Calculated properties

DFT (r2SCAN) gives Nb6CrRu5 [Cmmm] a ħω_p of 3.78 eV, a Fermi velocity vF (rms) of 2.88 ×10⁵ m/s, a λ × ρ0 of 11.2 ×10⁻¹⁶ Ω m², a minimum plasma energy ħω_p of 2.98 eV, a maximum plasma frequency of 4.25 eV and a product of resistivity and electron mean free path along the most favourable axis of 9.07 ×10⁻¹⁶ Ω m². DFT (r2SCAN) predicts that Ba2ZnSn [P21/m] has a ħω_p of 0.76 eV, a Fermi velocity vF (rms) of 2.31 ×10⁵ m/s, a λ × ρ0 of 217 ×10⁻¹⁶ Ω m², a minimum plasma energy ħω_p of 0.56 eV, a maximum plasma frequency of 1.02 eV and a product of resistivity and electron mean free path along the most favourable axis of 130 ×10⁻¹⁶ Ω m².